{"formula": "ruthenium", "sg": "#194", "case": "F interstitial at the 1/3⟨11-20⟩(0001) edge dislocation, Burgers vector 1/3⟨11-20⟩, line along ⟨1-100⟩, glide plane (0001), one defect per 9.3 Å of line", "xc": "PBEsol", "nearest-neighbor distance of F at the dislocation core [angstrom]": 2.11, "Löwdin atomic charge of F at the dislocation core [e]": -0.46, "distance from the dislocation core center to the most stable site [angstrom]": 1.8, "excess Voronoi volume of its most stable site in the clean dislocation core [%]": 5.2}
{"formula": "aluminum", "sg": "#225", "case": "fluorine interstitial at an edge dislocation with Burgers vector b = 1/2⟨110⟩, Burgers vector 1/2⟨110⟩, line along ⟨112⟩, glide plane (111), one defect per 9.8 Å of line", "xc": "PBEsol", "F nearest-neighbour distance in bulk [angstrom]": 2.02, "q_Löwdin(F), bulk [e]": -0.38}
{"formula": "niobium", "sg": "#229", "case": "F interstitial at the 1/2⟨111⟩ screw dislocation, Burgers vector 1/2⟨111⟩, line along ⟨111⟩, one defect per 8.5 Å of line", "xc": "PBEsol", "F nearest-neighbour distance in bulk [angstrom]": 2.08, "q_Löwdin(F), bulk [e]": -0.33}
{"formula": "GaN", "sg": "P63mc", "case": "interstitial F at the threading mixed (a+c) dislocation, Burgers vector 1/3⟨11-23⟩, line along [0001], glide plane (1-100), lowest core structure found, one defect per 10.4 Å of line", "xc": "r2SCAN", "F nearest-neighbour distance at the dislocation core (q = 0) [angstrom]": 1.86, "Löwdin charge on F at the dislocation core in charge state 0 [e]": -0.42, "Hirshfeld μ(F), core site, charge state 0 [Bohr magnetons]": 0.03, "distance r from the core center, most stable site, charge state 0 [angstrom]": 3.2, "excess Voronoi volume, in the undecorated dislocation core, of the lowest-energy site for defect charge 0 [%]": 10.0}
{"formula": "molybdenum", "sg": "#229", "case": "fluorine interstitial at an edge dislocation with Burgers vector b = 1/2⟨111⟩, Burgers vector 1/2⟨111⟩, line along ⟨112⟩, glide plane (110), one defect per 7.7 Å of line", "xc": "PBEsol", "F nearest-neighbour distance in bulk [angstrom]": 2.02, "q_Löwdin(F), bulk [e]": -0.32}